{"formula": "bare Ru(0001)", "case": "reaction HfCl4 → HfCl3* + Cl* at a full inhibitor layer of pivalic acid (bound by tBuCOOH → C5H9O2* + ½ H2; 3.8 per nm²), 1.57 nm² cell, gas at 10 Pa", "xc": "transition-state theory on r2SCAN+rVV10", "remark": "not checked against measurements; from a constrained structure, not a true saddle; the top may be a constrained point on the way into the layer; with estimated vibrations", "base-10 logarithm of the per-site net rate in s⁻¹ at 150 °C, assuming no competing reactions": 2.0, "base-10 logarithm of the per-site net rate in s⁻¹ at 250 °C, assuming no competing reactions": 1.5, "base-10 logarithm of the per-site net rate in s⁻¹ at 350 °C, assuming no competing reactions": 0.8}
{"formula": "Si0.5Ge0.5(100)-(2×1), with one H on each dimer atom", "case": "reaction Ge-H* + HfCl4 → Ge-Cl* + HfHCl3, 1.22 nm² cell, gas at 10 Pa", "xc": "transition-state theory on r2SCAN+rVV10", "remark": "this method missed its lab check on sticking probabilities; one random arrangement of the alloy; with estimated vibrations", "base-10 logarithm of the per-site net rate in s⁻¹ at 150 °C, assuming no competing reactions": -10.8, "base-10 logarithm of the per-site net rate in s⁻¹ at 250 °C, assuming no competing reactions": -8.0, "base-10 logarithm of the per-site net rate in s⁻¹ at 350 °C, assuming no competing reactions": -6.5, "base-10 logarithm of the per-site net rate in s⁻¹ at 450 °C, assuming no competing reactions": -5.6}
{"formula": "NH2/NH-terminated amorphous Si3N4 (4.3 NH2/nm², 4.3 NH/nm²)", "case": "reaction N-H* + SiH3(NSi2H6) → N-SiH3* + disilazane, 1.16 nm² cell, gas at 10 Pa", "xc": "transition-state theory on HSE06-D3(BJ)//r2SCAN+rVV10", "remark": "r2SCAN+rVV10 missed its lab check on sticking probabilities; its edge-sharing tetrahedra may be unusually reactive; one patch of a glass that a learned potential made; the slab has a lower form; with estimated vibrations", "base-10 logarithm of the per-site net rate in s⁻¹ at 150 °C, assuming no competing reactions": -2.3, "base-10 logarithm of the per-site net rate in s⁻¹ at 250 °C, assuming no competing reactions": -2.1, "base-10 logarithm of the per-site net rate in s⁻¹ at 350 °C, assuming no competing reactions": -2.0, "base-10 logarithm of the per-site net rate in s⁻¹ at 450 °C, assuming no competing reactions": -1.9}
{"formula": "dried amorphous SiO2, with strained, exposed Si and 1.4 free OH per nm²", "case": "reaction Ru(tmm)(CO)3 → Ru(tmm)(CO)2* + CO (Ru(tmm)(CO)3 = tricarbonyl(trimethylenemethane)ruthenium), 1.45 nm² cell, gas at 10 Pa", "xc": "transition-state theory on optB88-vdW//r2SCAN+rVV10", "remark": "r2SCAN+rVV10 missed its lab check on sticking probabilities; a lower path may exist; one patch of a glass that a learned potential made; the slab has a lower form; with estimated vibrations", "base-10 logarithm of the per-site net rate in s⁻¹ at 150 °C, assuming no competing reactions": -13.1, "base-10 logarithm of the per-site net rate in s⁻¹ at 250 °C, assuming no competing reactions": -10.8, "base-10 logarithm of the per-site net rate in s⁻¹ at 350 °C, assuming no competing reactions": -9.2, "base-10 logarithm of the per-site net rate in s⁻¹ at 450 °C, assuming no competing reactions": -8.1}
{"formula": "amorphous HfO2 with 6.7 OH/nm²", "case": "reaction [C4H10O3P]H* + Hf(NEtMe)4 → [C4H10O3P]Hf(NEtMe)3* + HNEtMe (Hf(NEtMe)4 = tetrakis(ethylmethylamido)hafnium) at a full inhibitor layer of butylphosphonic acid (bound by BuPO3H2 + OH* → PC4H10O3* + H2O; 3.3 per nm²), 1.19 nm² cell, gas at 10 Pa", "xc": "transition-state theory on rev-vdW-DF2//r2SCAN+rVV10", "remark": "not checked against measurements; from a constrained structure, not a true saddle; one patch of a glass that a learned potential made; with estimated vibrations", "base-10 logarithm of the per-site net rate in s⁻¹ at 150 °C, assuming no competing reactions": -6.8, "base-10 logarithm of the per-site net rate in s⁻¹ at 250 °C, assuming no competing reactions": -6.9, "base-10 logarithm of the per-site net rate in s⁻¹ at 350 °C, assuming no competing reactions": -6.9}
{"formula": "clean molybdenum (110) surface", "case": "reaction C7H5O* + H2 → benzaldehyde + H* at a full inhibitor layer of benzaldehyde (bound by benzaldehyde → C7H5O* + ½ H2; 2.0 per nm²), 1.54 nm² cell, gas at 10 Pa", "xc": "transition-state theory on rev-vdW-DF2//r2SCAN+rVV10", "remark": "r2SCAN+rVV10 missed its lab check on layers' densities and losses; a barrierless path may exist; the saddle covers only part of the step; the saddle may be that of another motion; the top comes before the co-reactant splits", "base-10 logarithm of the per-site net rate in s⁻¹ at 150 °C, assuming no competing reactions": -25.3, "base-10 logarithm of the per-site net rate in s⁻¹ at 250 °C, assuming no competing reactions": -17.9, "base-10 logarithm of the per-site net rate in s⁻¹ at 350 °C, assuming no competing reactions": -13.6, "base-10 logarithm of the per-site net rate in s⁻¹ at 450 °C, assuming no competing reactions": -10.5}
{"formula": "amorphous TiO2 with 4.1 OH/nm²", "case": "reaction O-H* + MoO2Cl2 → O-MoO2Cl* + HCl at a full inhibitor layer of butylphosphonic acid (bound by BuPO3H2 + OH* → PC4H10O3* + H2O; 3.4 per nm²), less one molecule per cell,, 1.46 nm² cell, gas at 10 Pa", "xc": "transition-state theory on ωB97M-V//r2SCAN+rVV10", "remark": "not checked against measurements; a lower path may exist; an unconfirmed saddle; one patch of a glass that a learned potential made; the reference layer relaxed to a lower form; the separated products may be too high; with estimated vibrations", "base-10 logarithm of the per-site net rate in s⁻¹ at 250 °C, assuming no competing reactions": -8.7, "base-10 logarithm of the per-site net rate in s⁻¹ at 400 °C, assuming no competing reactions": -6.3, "base-10 logarithm of the per-site net rate in s⁻¹ at 550 °C, assuming no competing reactions": -4.9}
{"formula": "bare (100) face of TiN", "case": "reaction MoO2Cl2 → MoO2Cl2* (between the inhibitors) at a full inhibitor layer of pivalic acid (bound by tBuCOOH → C5H9O2* + ½ H2; 3.9 per nm²), less one molecule per cell,, 1.78 nm² cell, gas at 10 Pa", "xc": "transition-state theory on optB88-vdW//r2SCAN+rVV10", "remark": "not checked against measurements; from a constrained structure, not a true saddle; the adsorbed precursor is ionized, so this holds only at about one per cell; the top may be a constrained point on the way into the layer; with estimated vibrations", "base-10 logarithm of the per-site net rate in s⁻¹ at 250 °C, assuming no competing reactions": 0.7, "base-10 logarithm of the per-site net rate in s⁻¹ at 400 °C, assuming no competing reactions": 0.2, "base-10 logarithm of the per-site net rate in s⁻¹ at 550 °C, assuming no competing reactions": -0.2}
{"formula": "a-Si2N2O with NH2, OH and NH surface densities of 1.7, 3.4 and 3.4 nm⁻²", "case": "reaction O-H* + SiHCl3 → O-SiHCl2* + HCl, 1.18 nm² cell, gas at 10 Pa", "xc": "transition-state theory on r2SCAN+rVV10", "remark": "this method missed its lab check on sticking probabilities; includes a surface proton's move; its edge-sharing tetrahedra may be unusually reactive; one patch of a glass that a learned potential made; the adsorbed by-product has given its proton to another atom; the slab has a lower form", "base-10 logarithm of the per-site net rate in s⁻¹ at 150 °C, assuming no competing reactions": 1.2, "base-10 logarithm of the per-site net rate in s⁻¹ at 250 °C, assuming no competing reactions": 0.6, "base-10 logarithm of the per-site net rate in s⁻¹ at 350 °C, assuming no competing reactions": 0.3, "base-10 logarithm of the per-site net rate in s⁻¹ at 450 °C, assuming no competing reactions": 0.0}
{"formula": "bare C54-TiSi2(001)", "case": "reaction Hf(NMe2)4 → Hf(NMe2)3* + NMe2* (Hf(NMe2)4 = tetrakis(dimethylamido)hafnium) at a full inhibitor layer of trimethoxy(propyl)silane (bound by Si(nPr)(OMe)3 → SiC5H13O2* + CH3O*; 1.3 per nm²), 1.57 nm² cell, gas at 10 Pa", "xc": "transition-state theory on r2SCAN+rVV10", "remark": "not checked against measurements; from a constrained structure, not a true saddle; the slab has a lower form; with estimated vibrations", "base-10 logarithm of the per-site net rate in s⁻¹ at 150 °C, assuming no competing reactions": -22.1, "base-10 logarithm of the per-site net rate in s⁻¹ at 250 °C, assuming no competing reactions": -19.3, "base-10 logarithm of the per-site net rate in s⁻¹ at 350 °C, assuming no competing reactions": -17.4}
{"formula": "amorphous Al2O3 with 7.2 OH/nm²", "case": "reaction BuCCH → C6H9* + H* (by C-H scission; BuCCH = 1-hexyne), 1.11 nm² cell, gas at 10 Pa", "xc": "transition-state theory on r2SCAN+rVV10", "remark": "this method missed its lab check on sticking probabilities; a lower path may exist; includes a surface proton's move; one patch of a glass that a learned potential made; the product can fall back, so it assumes a further step that takes 1 s; the slab has a lower form; with estimated vibrations", "base-10 logarithm of the per-site net rate in s⁻¹ at 150 °C, assuming no competing reactions": -14.1, "base-10 logarithm of the per-site net rate in s⁻¹ at 250 °C, assuming no competing reactions": -14.3, "base-10 logarithm of the per-site net rate in s⁻¹ at 350 °C, assuming no competing reactions": -14.5, "base-10 logarithm of the per-site net rate in s⁻¹ at 450 °C, assuming no competing reactions": -14.6}
{"formula": "Si(100)-(2×1), with one H on each dimer atom", "case": "reaction PH2(tBu) → PH2* + tBu* (opening one of the surface's Si-Si bonds; PH2(tBu) = (tert-butyl)phosphine), 1.18 nm² cell, gas at 10 Pa", "xc": "transition-state theory on optB88-vdW//r2SCAN+rVV10", "remark": "r2SCAN+rVV10 missed its lab check on sticking probabilities; with estimated vibrations", "base-10 logarithm of the per-site net rate in s⁻¹ at 150 °C, assuming no competing reactions": -20.0, "base-10 logarithm of the per-site net rate in s⁻¹ at 250 °C, assuming no competing reactions": -16.2, "base-10 logarithm of the per-site net rate in s⁻¹ at 350 °C, assuming no competing reactions": -13.6, "base-10 logarithm of the per-site net rate in s⁻¹ at 450 °C, assuming no competing reactions": -11.8}
{"formula": "bare W(110)", "case": "reaction Hf(MeCp)2Me(OMe) → C14H19HfO* + H* (by C-H scission; Hf(MeCp)2Me(OMe) = methoxo(methyl)bis(methylcyclopentadienyl)hafnium) at a full inhibitor layer of (dimethylamino)trimethylsilane (bound by SiMe3(NMe2) → SiC5H14N* + ½ H2; 2.0 per nm²), 1.48 nm² cell, gas at 10 Pa", "xc": "transition-state theory on rev-vdW-DF2//r2SCAN+rVV10", "remark": "not checked against measurements; assumes that the H is carried off; from a constrained structure, not a true saddle; the inhibitors move aside, over an unknown barrier; the top may be a constrained point on the way into the layer; with estimated vibrations", "base-10 logarithm of the per-site net rate in s⁻¹ at 150 °C, assuming no competing reactions": -8.2, "base-10 logarithm of the per-site net rate in s⁻¹ at 250 °C, assuming no competing reactions": -7.6, "base-10 logarithm of the per-site net rate in s⁻¹ at 350 °C, assuming no competing reactions": -7.1}
{"formula": "Cu2O(100) with 5.6 bridging OH per nm² (a model of copper's native oxide)", "case": "reaction C6H11O* + H2 → C6H12O + H* at a full inhibitor layer of 3-hexyne (bound by hexyne + H* → C6H11*; 2.8 per nm²), 1.43 nm² cell, gas at 10 Pa", "xc": "transition-state theory on optB88-vdW//r2SCAN+rVV10", "remark": "r2SCAN+rVV10 missed its lab check on layers' densities and losses; an unconfirmed saddle; with estimated vibrations", "base-10 logarithm of the per-site net rate in s⁻¹ at 150 °C, assuming no competing reactions": -8.4, "base-10 logarithm of the per-site net rate in s⁻¹ at 250 °C, assuming no competing reactions": -6.1, "base-10 logarithm of the per-site net rate in s⁻¹ at 350 °C, assuming no competing reactions": -4.6, "base-10 logarithm of the per-site net rate in s⁻¹ at 450 °C, assuming no competing reactions": -3.5}
{"formula": "clean copper (111) surface", "case": "reaction Ru(tmm)(CO)3 → Ru(tmm)(CO)2* + CO* (Ru(tmm)(CO)3 = tricarbonyl(trimethylenemethane)ruthenium) at a full inhibitor layer of butylphosphonic acid (bound by BuPO3H2 → PC4H10O3* + ½ H2; 5.4 per nm²), 1.48 nm² cell, gas at 10 Pa", "xc": "transition-state theory on r2SCAN+rVV10", "remark": "not checked against measurements; a higher saddle may lie on the way; a product has no bond to the surface, and might desorb; a surface atom is drawn up, over an unknown barrier; an unconfirmed saddle; the inhibitors move aside, over an unknown barrier; the product can fall back, so it assumes a further step that takes 1 s; with estimated vibrations", "base-10 logarithm of the per-site net rate in s⁻¹ at 150 °C, assuming no competing reactions": -42.4, "base-10 logarithm of the per-site net rate in s⁻¹ at 250 °C, assuming no competing reactions": -36.8, "base-10 logarithm of the per-site net rate in s⁻¹ at 350 °C, assuming no competing reactions": -33.0}
{"formula": "amorphous Ta2O5 with 4.7 OH/nm²", "case": "reaction O-H* + HfCl4 → O-HfCl3* + HCl at a full inhibitor layer of acetic acid (bound by AcOH + OH* → C2H3O2* + H2O; 3.9 per nm²), less one molecule per cell,, 1.27 nm² cell, gas at 10 Pa", "xc": "transition-state theory on ωB97M-V//r2SCAN+rVV10", "remark": "not checked against measurements; one patch of a glass that a learned potential made; other bonds change too; the slab has a lower form; with estimated vibrations", "base-10 logarithm of the per-site net rate in s⁻¹ at 150 °C, assuming no competing reactions": 4.1, "base-10 logarithm of the per-site net rate in s⁻¹ at 250 °C, assuming no competing reactions": 4.1, "base-10 logarithm of the per-site net rate in s⁻¹ at 350 °C, assuming no competing reactions": 4.1}